Calculated properties

Compound & Symmetry & Case & Theory & Remark & Result \\
\hline
CaRhSi & P4/nmm & - & mBEEF & - & mean density of states in a window of roughly ±0.2 eV centred on E$_F$ 0.431 states/eV per atom \\
AlCu$_3$Pt$_4$ & C2/m & (100)-oriented surface, film thickness 9.9 Å & PBEsol & - & mean density of states in a window of roughly ±0.2 eV centred on E$_F$ 0.365 states/eV per atom \\
Rh5Al & Cmmm & - & r2SCAN & - & mean density of states in a window of roughly ±0.2 eV centred on E$_F$ 1.078 states/eV per atom \\
GeTi$_2$ & I4/mcm & (101)-oriented surface, film thickness 3.9 Å & HSE06 & - & mean density of states in a window of roughly ±0.2 eV centred on E$_F$ 0.507 states/eV per atom \\
Zr2ZnSi & Amm2 & - & vdW-DF3-opt2 & - & mean density of states in a window of roughly ±0.2 eV centred on E$_F$ 0.628 states/eV per atom; Fermi-surface average of v$_F$ 3.693 10⁵ m/s \\
AlCaZn$_3$ & I4mm & (100)-oriented surface, film thickness 4.2 Å & r2SCAN & - & mean density of states in a window of roughly ±0.2 eV centred on E$_F$ 0.515 states/eV per atom \\
MgZn$_2$Zr & - & (110) thin film, ~12 Å thick, outermost Mg replaced by Hf & PBEsol & - & mean density of states in a window of roughly ±0.2 eV centred on E$_F$ 0.704 states/eV per atom \\
HfPd$_2$Pt & - & (100) thin film, approximately 10 Å in thickness, {110}-oriented with respect to the parent tetragonal axes & vdW-DF3-opt1 & - & mean density of states in a window of roughly ±0.2 eV centred on E$_F$ 0.384 states/eV per atom \\
AsFr$_3$ & P6$_3$/mmc & (0001)-oriented surface, film thickness 17.0 Å & PBEsol & - & mean density of states in a window of roughly ±0.2 eV centred on E$_F$ 0.661 states/eV per atom \\
Ni$_5$Ru & Pmmn & (010)-oriented surface, film thickness 3.7 Å & r2SCAN & - & mean density of states in a window of roughly ±0.2 eV centred on E$_F$ 0.974 states/eV per atom; spin polarization near E$_F$ -59.14 %; largest on-site spin moment 1.574 μB \\
WC-type BRu & - & (11-20)-oriented surface, film thickness 9.9 Å & r2SCAN+SOC & - & mean density of states in a window of roughly ±0.2 eV centred on E$_F$ 0.416 states/eV per atom \\
MgNi & P6$_3$/mmc & (10-10)-oriented surface, film thickness 12.9 Å & MGGAC & - & mean density of states in a window of roughly ±0.2 eV centred on E$_F$ 0.580 states/eV per atom \\
NbSSe$_3$W & Pmn2$_1$ & two-dimensional (2D) nanosheet, number of layers: 3 & r2SCAN+D3(BJ) & - & mean density of states in a window of roughly ±0.2 eV centred on E$_F$ 0.411 states/eV per atom \\
Sc5Co2In4 & Pbam & (100) surface, 7.5 Å film & LDA & - & mean density of states in a window of roughly ±0.2 eV centred on E$_F$ 0.754 states/eV per atom \\
GaZr$_2$ & P6$_3$/mmc & - & r2SCAN+rVV10 & - & mean density of states in a window of roughly ±0.2 eV centred on E$_F$ 0.870 states/eV per atom \\
Mo$_2$V & Cmcm & (110)-oriented surface, film thickness 12.0 Å & GAM & - & mean density of states in a window of roughly ±0.2 eV centred on E$_F$ 0.902 states/eV per atom \\
CoGe$_2$In$_3$Sc$_3$ & P-62m & (10-10)-oriented surface, film thickness 18.2 Å & r2SCAN & - & mean density of states in a window of roughly ±0.2 eV centred on E$_F$ 0.366 states/eV per atom \\
CoInRhSc & F-43m & (110)-oriented surface, film thickness 11.0 Å & LDA & doubtful & mean density of states in a window of roughly ±0.2 eV centred on E$_F$ 0.628 states/eV per atom \\
Mg$_2$RhSi & P6$_3$/mmc & - & PBEsol & - & mean density of states in a window of roughly ±0.2 eV centred on E$_F$ 0.226 states/eV per atom \\
AgBaSn & P4/nmm & (100)-oriented surface, film thickness 4.9 Å & r2SCAN+SOC & doubtful & mean density of states in a window of roughly ±0.2 eV centred on E$_F$ 0.469 states/eV per atom \\
Ba$_2$CaO$_6$Ta & C2/m & (010)-oriented surface, film thickness 11.9 Å & HISS & - & mean density of states in a window of roughly ±0.2 eV centred on E$_F$ 0.547 states/eV per atom \\
RuSiTa & P2$_1$/m & (010)-oriented surface, film thickness 3.7 Å & PBEsol & - & mean density of states in a window of roughly ±0.2 eV centred on E$_F$ 0.775 states/eV per atom \\
Ti3InN & C2/m & (010) surface, 6.2 Å film & r2SCAN+SOC & - & mean density of states in a window of roughly ±0.2 eV centred on E$_F$ 0.892 states/eV per atom \\
AlCa$_6$Zn & I4/mmm & (100)-oriented surface, film thickness 10.5 Å & r2SCAN+rVV10 & - & mean density of states in a window of roughly ±0.2 eV centred on E$_F$ 0.716 states/eV per atom \\
AlNi$_3$ & Pmmn & (100)-oriented surface, film thickness 4.0 Å & PBEsol & - & mean density of states in a window of roughly ±0.2 eV centred on E$_F$ 1.588 states/eV per atom \\
MoTa$_3$ & Pmma & (001)-oriented surface, film thickness 9.2 Å & r2SCAN+SOC & - & mean density of states in a window of roughly ±0.2 eV centred on E$_F$ 1.050 states/eV per atom \\
YPt3As & I4mm & (100) surface, 8.0 Å film & HISS & - & mean density of states in a window of roughly ±0.2 eV centred on E$_F$ 0.435 states/eV per atom \\
Al$_2$CuHf$_2$Ni$_3$ & P3m1 & (11-20)-oriented surface, film thickness 6.1 Å & LDA & - & mean density of states in a window of roughly ±0.2 eV centred on E$_F$ 0.868 states/eV per atom \\
Ag$_4$Al$_3$Cu & P2/m & (110)-oriented surface, film thickness 4.9 Å & N12 & - & mean density of states in a window of roughly ±0.2 eV centred on E$_F$ 0.338 states/eV per atom \\
HfSbSe4 & C2/m & sheet, 1 layer & rVV10 & - & mean density of states in a window of roughly ±0.2 eV centred on E$_F$ 0.441 states/eV per atom \\
UFe2CSi & Cmcm & - & LDA & - & mean density of states in a window of roughly ±0.2 eV centred on E$_F$ 1.365 states/eV per atom; spin polarization near E$_F$ 9.58 %; largest on-site spin moment 0.388 μB \\
CuIn$_2$Sb$_2$ & P2$_1$/c & (001)-oriented surface, film thickness 5.6 Å & rev-vdW-DF2 & doubtful & mean density of states in a window of roughly ±0.2 eV centred on E$_F$ 0.290 states/eV per atom \\